When an In atom (bonded to 6 O at 2.12 to 2.38 Å) in amorphous indium gallium oxide with an atomic In:Ga ratio of 1:2 (quenched sample no. 3, free of defects) is calculated with LAK on r2SCAN geometries (remark: such values missed their lab check, which had only other elements; a learned potential made the glass; the sign means little, as η is near 1), the ¹¹⁵In NQCC (C_Q) is 140 MHz.
When a near-interface O vacancy with added NH, for a-SiO2 on a-InGaZnO4 (2.2 Å deep in a-InGaZnO4, measured from interface 1) is calculated with HISS (remark: one site in one model; a metastable level in HSE06; the glass itself may hold the carrier; includes a wider rearrangement of the stack; the same calculation in HSE06 missed its lab check), the Fermi level above the amorphous InGaZnO4 VBM at which charge states +2 and +1 have equal formation energy is 2.62 eV.
When the ligand transfer O* + NbCl5 → O-NbCl4* + Cl*, which hands Cl to a top Mg atom (originally bonded to 5 O) on unpassivated MgO(100) surface (lateral cell area of 1.41 nm²) is calculated with RPBE//r2SCAN+rVV10 (remark: not checked against measurements; the ligand ends on another atom), the reaction energy relative to the separated reactants is 0.10 eV.
When polar orthorhombic (Pca21) HfO2 with Sc on 3.12% of the cation sites and H on 1.56% of the anion sites (stress-free, one quasi-random Hf31ScO63H cell, uniform polarization reversal through the tetragonal structure) is calculated with LDA (remark: the same calculation in r2SCAN+rVV10 missed its lab check; real films switch at far lower fields), the ideal coercive field from the steepest point of the switching energy profile, forward is 18.7 MV/cm and the backward intrinsic coercive field (maximum-slope estimate from the switching path) is 18.2 MV/cm.
When O2 on GaN(0001) with a 3/4-monolayer H termination on surface Ga (25% of top Ga uncapped) (coverage 0.95 per nm², reacted: O2H (with H from the surface, on Ga)) is calculated with r2SCAN+rVV10 (remark: not checked against measurements; the slab has an unscreened polarization field; other products may be lower), the energy of reactive adsorption from the gas phase, negative for exothermic adsorption is -2.35 eV.
We ran harmonic transition-state theory on r2SCAN+rVV10//rev-vdW-DF2 on the reaction CO2* → CO* + O* on Ru(10-15) precovered with 8.9 CO per nm² (simulation cell of 1.35 nm² in the surface plane) (remark: the same calculation in rev-vdW-DF2 missed its lab check on clean surfaces' barriers; the layer rearranges into a higher form than its reference, and a lower one may exist; the search may have missed a lower arrangement of the layer) and found that its log10 of the forward rate constant in s⁻¹ at 200 °C is 5.0, its log10 of the forward rate constant in s⁻¹ at 300 °C is 6.5, its log10 of the forward rate constant in s⁻¹ at 400 °C is 7.5 and its log10 of the backward rate constant in site⁻¹ s⁻¹ at 300 °C and unit coverages is 1.7.
When the ledge along [010] on the (100)-oriented surface of Pt [Fm-3m] (unreconstructed monolayer-high step modeled by a (401) vicinal slab with 7.8 Å terraces, at the Pt site having 9 neighbors within a radius of 3.32 Å) is calculated with PBEsol, the displacement Δz from the ideal bulk site along the outward normal of the vicinal surface is 0.13 angstrom, the mean bond-length relaxation (d − d_bulk)/d_bulk is 0.1 % and the centre of gravity of the occupied d states referenced to the Fermi energy is -2.64 eV.
When a Hf-on-In substitution in InAlP2 [P-4m2] is calculated with r2SCAN, the number of unpaired spins in charge state +1 is 0.0 and the number of unpaired spins in charge state 0 is 1.